- Ir(111) surface with a 1/4 ML (2×2) oxygen overlayer in fcc hollow sites, surface Ir atom (bonded to 9 Ir, and to Si of the adsorbate; 1.2 Å below the adsorbate-free surface's top heavy atom) beside reacted SiH2 (split into SiH (on Ir and O) and H (on Ir)), θ = 0.98 nm⁻²: r²SCAN on r²SCAN+rVV10 geometries (remark: other products may be lower) ground-state Bader charge of Ir -0.49 e, q_Bader(Ir) with the core hole (hole charge included) -0.60 e